At the r2SCAN level, Sc₂ZrInB (space group P4/mmm, no. 123) shows a formation enthalpy of -0.53 eV per atom.